DFT results

* substitutional N at the O site in a-InGaZnO with In:Ga:Zn = 3:1:2, at an O site with original In–O bond lengths of 2.08, 2.09 and 2.12 Å, E<sub>F</sub> at the CBM, referenced to ½N<sub>2</sub> and ½O<sub>2</sub>: DD-PBE0 (remark: a learned potential made the glass; not checked against measurements, and a related check on crystals missed; one site in one model) formation energy in charge state +1 5.81 eV, formation energy in charge state -1 3.99 eV
* I2 adsorbed on Ni/Si-terminated NiSi(111): RPBE//rev-vdW-DF2 (remark: the same calculation in rev-vdW-DF2 missed its lab check on binding energies; some starts fell apart, so it may be short-lived) ΔG<sub>ads</sub> (harmonic approximation, 200 °C, 10 Pa) 0.64 eV, ΔG<sub>ads</sub> (harmonic approximation, 300 °C, 10 Pa) 0.87 eV, ΔG<sub>ads</sub> (harmonic approximation, 400 °C, 10 Pa) 1.09 eV
* clean Cu(111), reaction OctPO3H2 → C8H18O3P* + H* (by O-H scission; OctPO3H2 = octylphosphonic acid), supercell area of 1.48 nm²: r²SCAN+rVV10 (remark: not checked against measurements) reaction energy to the adsorbed products relative to the separated reactants (annealed surface) -2.29 eV
* aqueous equilibrium [TiO(H2O)5]²⁺ + HSO4⁻ + H⁺ ⇌ [Ti(SO4)(H2O)5]²⁺ + H2O, ligand, in any protonation state: sulfate: ωB97M-V/C-PCM//B3LYP-D4 with no outer waters and a literature proton hydration energy (remark: not checked against measurements, and ωB97M-V/SMD's mean absolute error on binding constants is 8.1 log units) log K<sub>eq</sub> at 25 °C -17.4
* rhombohedral AlF<sub>3</sub>, interstitial carbon: r2SCAN Bader charge on C for defect charge state q = +2 1.23 e, Bader charge on C for defect charge state q = +1 0.59 e, Bader charge on C for defect charge state q = 0 -0.14 e, Bader charge on C for defect charge state q = -1 -0.87 e, Bader charge on C for defect charge state q = -2 -1.67 e
* TiO<sub>2</sub>:Sc (rutile, 2 Sc_Ti + 1 V_O in 8 f.u.), epitaxial (110) film at -2% biaxial strain, lowest in energy of the configurations tested, Imm2, referred to ideal rutile axes, a ≤ b: r²SCAN+rVV10 (remark: not checked against measurements; for one orientation of the dopants) lattice parameter along the a axis 4.646 angstrom, lattice parameter b 4.646 angstrom, lattice constant c 2.995 angstrom, volume per formula unit 32.16 Å3, largest cell-angle deviation Δθ<sub>max</sub> from 90° 5.8 degrees
* an O vacancy holding two H in amorphous Ga-Zn oxide (Ga:Zn = 2:1), mean over sites, Fermi level at the conduction band minimum, against ½O2 and ½H2: HSE06 (remark: a learned potential made the glass; not checked against measurements) formation energy in charge state +2 4.27 eV, formation energy in charge state 0 4.14 eV
* gas-phase reaction YFCl2 → YCl2 + F: ωB97M-V//PBE0-D3(BJ) (remark: not checked against measurements) bond dissociation enthalpy at 298 K 664.2 kJ mol⁻¹, ΔG (298 K, 1 bar) 626 kJ mol⁻¹, ΔG (500 K, 1 bar) 599 kJ mol⁻¹, ΔG (700 K, 1 bar) 572 kJ mol⁻¹
* CH<sub>3</sub>CH(CH<sub>3</sub>)CHC(CH<sub>3</sub>)CH<sub>3</sub> on Ru(10-11): rev-vdW-DF2 (remark: this method missed its lab check on binding energies) ΔG<sub>ads</sub> (harmonic approximation, 200 °C, 10 Pa) -0.12 eV, ΔG<sub>ads</sub> (harmonic approximation, 300 °C, 10 Pa) 0.18 eV, ΔG<sub>ads</sub> (harmonic approximation, 400 °C, 10 Pa) 0.48 eV
* solid Ti(C8H11)2Cl2 (C8H11 has SMILES Cc1c[c-](C)cc1C), molecular crystal, sp. gr. C2/c, Z(primitive) = 2: PBE0-D4//rev-vdW-DF2 (remark: the same calculation in rev-vdW-DF2 missed its lab check on differences between like compounds) ΔE<sub>sub</sub> (static, no vibrations) 117.1 kJ mol⁻¹, sublimation enthalpy at 298 K, estimated as the static lattice energy magnitude minus 2RT 112.1 kJ mol⁻¹, static sublimation energy (D4 dispersion term only) 119.6 kJ mol⁻¹
* adsorbate-free cubic-phase TaN(100) with structural distortion, F atom (bonded to Ta of the surface; one of 4 alike) of reacted SF6 (split into F2S (on Ta) and 4 × F (on Ta)), adsorption density 0.65 nm⁻²: r²SCAN ΔSCF on r²SCAN+rVV10 geometries (remark: not checked against measurements; the thin slab distorts; the surface is metastable, as it has a lower form; the slab is probably too thin, so it may be 0.4 eV off; other products may be lower) F 1s BE shift (after adding the work function of the surface without adsorbates, reference: F attached to S in SF<sub>6</sub> vapor) -7.39 eV, F 1s XPS shift due to initial-state effects, relative to S-bound F in SF<sub>6</sub> vapor, after adding the work function of the surface without adsorbate -3.80 eV, F 1s core-level shift minus its initial-state part, both relative to F bonded to S in gas-phase SF<sub>6</sub> and with the adsorbate-free surface work function added -3.59 eV
* CH<sub>3</sub>CHCH<sub>2</sub>* dissociation to CH<sub>3</sub>CHCH* + H* at the (111) surface of molybdenum: r²SCAN+rVV10//rev-vdW-DF2 (remark: not checked against measurements) reaction energy E<sub>rxn</sub>, non-interacting separate adsorbates -0.18 eV
* diamond cubic Si, hydrogen-vacancy pair (H<sub>i</sub>–V<sub>Si</sub>), charge 0, spin 1/2, about Cs symmetry, nucleus: Si with 3 Si at 2.34 Å, with the most spin: HSE06 (remark: the isotropic part lacks core polarization) ²⁹Si Fermi contact term -294 MHz, anisotropic HF interaction constant b for ²⁹Si (defined by A∥ = a + 2b) -58.9 MHz
* aqueous reaction with reactants H<sub>2</sub>O<sub>2</sub> and GeHF<sub>2</sub>(GeH<sub>3</sub>) and products H<sub>2</sub>O and GeF<sub>2</sub>(OH)(GeH<sub>3</sub>), 1 mol dm⁻³ in pure water, undissociated forms, no explicit solvent: r²SCAN-D4/SMD//B3LYP-D4 (remark: checked against only a few measurements) free energy of reaction ΔG<sub>r</sub> (T = 25 °C) -384.9 kJ mol⁻¹
* amorphous InGaZnO4 of low density (5.24 g/cm³), O vacancy holding two H (charge +1; as two H on metals; the missing O was bonded to 2 Ga and 2 Zn; nearest metals Ga at 1.8 Å, Zn at 2.1 Å, Ga at 2.7 Å, Zn at 3.0 Å and Zn at 3.6 Å): r2SCAN (remark: not checked against measurements; a learned potential made the glass; the structure isn't a minimum in HSE06; this form is never the stable one in HSE06) In, Ga and H hyperfine-induced ESR width (SD of the full spectrum about its centre) 16.1 mT, root-mean-square width of the entire electron spin resonance spectrum arising from indium, gallium and hydrogen hyperfine interactions (neglecting the nucleus that broadens it most) 6.9 mT, spin participation ratio (as a fraction of a cell of about 170 atoms) 0.036
* Ga-substituted ZnO (P63mc, Zn-site dopant fraction 6.25%, dopant concentration 2.6×10²¹ cm⁻³), periodic charge-neutral doping, pristine r2SCAN lattice constants, SOC not included: TASK on r²SCAN geometries (remark: not checked against measurements) cell volume times rms matrix element of the dopant potential between conduction states separated by 0.60 Å⁻¹ and lying 1.05 eV from the band edge 52 eV Å³